Calculated properties

According to r2SCAN meta-GGA, O4ScTa (space group C2/m) has a density of 5.87 g/cm³, an energy above competing phases of 29 meV/atom and a cohesive energy of 7.34 eV/atom.
At the r2SCAN meta-GGA level, BSiV (space group Pnma) shows a density of 4.98 g/cm³, an energy above competing phases of 272 meV/atom, a cohesive energy of 5.53 eV/atom and a states at Fermi level of 0.15 per eV per atom.
When HgGa2S4 (I-4) is measured, the density is 5 g/cm³ (defect chalcopyrite). According to r2SCAN meta-GGA, defect chalcopyrite HgGa2S4 (space group I-4) has a density of 4.85 g/cm³ and an energy above competing phases of -30 meV/atom.
At the r2SCAN meta-GGA level, Co2H9Rb3 (space group R3m) shows a density of 3.16 g/cm³, an energy above competing phases of -27 meV/atom and a cohesive energy of 2.56 eV/atom.
Measurements on KO2Sc (R-3m) find a density of 3.46 g/cm³ (α-NaFeO2 type, powder). According to r2SCAN meta-GGA, KO2Sc (space group R-3m) has a density of 3.53 g/cm³, an energy above competing phases of -108 meV/atom and a cohesive energy of 5.66 eV/atom.
At the DFT (PBE) level, Li2MgSn2 (space group I4/mmm) shows a density of 4.38 g/cm³, an energy above competing phases of 61 meV/atom, a cohesive energy of 2.46 eV/atom and a states at Fermi level of 0.25 per eV per atom.
At the r2SCAN+rVV10 level, CaHg2 (space group P6/mmm) shows a density of 9.95 g/cm³, an energy above competing phases of -38 meV/atom, a cohesive energy of 1.78 eV/atom and a states at Fermi level of 0.43 per eV per atom.
At the r2SCAN+rVV10 level, ClLa (space group R-3m) shows a density of 4.38 g/cm³, an energy above competing phases of 131 meV/atom, a cohesive energy of 4.59 eV/atom and a states at Fermi level of 0.24 per eV per atom.
Measurements on SbSeBr (Pnma) find a density of 5.57 g/cm³ (298 K, X-ray). According to r2SCAN+D4, SbSeBr (space group Pnma) has a density of 5.29 g/cm³ and an energy above competing phases of -34 meV/atom.
According to r2SCAN meta-GGA, Ca7Ni2Si (space group R-3m) has a density of 2.15 g/cm³ and a cohesive energy of 3.08 eV/atom.
When Cl2Pd (orthorhombic, Pnnm) is measured, the density is 4 g/cm³ (291 K). When Cl2Pd (phase not stated) is measured, the cohesive energy is 2.83 eV per atom (heats of formation). At the r2SCAN+rVV10 level, γ-Cl2Pd shows a density of 4.53 g/cm³ and a cohesive energy of 3.07 eV/atom.
According to r2SCAN meta-GGA, KO6Te2 (space group C2/m) has a density of 4.94 g/cm³, an energy above competing phases of -34 meV/atom and a cohesive energy of 3.76 eV/atom.
At the r2SCAN meta-GGA level, Au3Cs (space group Cmcm) shows a density of 9.61 g/cm³, a cohesive energy of 3.00 eV/atom and a states at Fermi level of 0.292 per eV per atom.
At the r2SCAN+rVV10 level, Pb2(BO3)I (space group P321) shows a density of 6.41 g/cm³, an energy above competing phases of -10 meV/atom and a cohesive energy of 4.94 eV/atom.
At the r2SCAN+rVV10 level, AgTeTl (space group Pnma) shows a density of 8.79 g/cm³, an energy above competing phases of -15 meV/atom and a cohesive energy of 2.92 eV/atom.
According to r2SCAN meta-GGA, NiSbTi (space group F-43m) has a density of 7.34 g/cm³, an energy above competing phases of 52 meV/atom, a cohesive energy of 4.52 eV/atom and a states at Fermi level of 0.74 per eV per atom.
When O5V2 (Pmmn) is measured, the density is 3367 kg/m³, or 3.367 g/cm³ (298 K) and the cohesive energy is 5.68 eV per atom (atomization enthalpy at 298 K, from measured heats, thermochemical cycle). According to r2SCAN+rVV10, α-O5V2 (space group Pmmn) has a density of 3.50 g/cm³ and a cohesive energy of 5.94 eV/atom.
According to r2SCAN meta-GGA, GePdTi (space group Pnma) has a density of 8.12 g/cm³, an energy above competing phases of -77 meV/atom, a cohesive energy of 4.96 eV/atom and a states at Fermi level of 0.11 per eV per atom.
At the r2SCAN+rVV10 level, GeSe4Si (space group I-4) shows a density of 4.39 g/cm³ and a cohesive energy of 3.69 eV/atom.
According to optB86b-vdW, Cl8Ga2Sn (space group C2/m) has a density of 2.87 g/cm³ and an energy above competing phases of 20 meV/atom.
According to r2SCAN meta-GGA, RaPdH3 (space group I4/mcm) has a density of 7.83 g/cm³, an energy above competing phases of -13 meV/atom, a cohesive energy of 3.00 eV/atom and a states at Fermi level of 0.15 per eV per atom.
According to r2SCAN meta-GGA, alpha-CoNaO2 has a density of 5.10 g/cm³, an energy above competing phases of -52 meV/atom and a cohesive energy of 4.46 eV/atom.
At the rev-vdW-DF2 level, BaFSb (space group Imm2) shows a density of 5.35 g/cm³, an energy above competing phases of 65 meV/atom and a states at Fermi level of 0.18 per eV per atom.
At the r2SCAN meta-GGA level, AlGa2Zr (space group I4/mmm) shows a density of 6.30 g/cm³, a cohesive energy of 4.24 eV/atom and a states at Fermi level of 0.241 per eV per atom.